Calculated properties

At the HSE06+D3(BJ) level, C10H8Br2Cl2As2Pt (space group P-1) (remark: doubtful: the k-points may have missed a band edge, or a crossing of bands) shows a m_e* of 1.08 mₑ.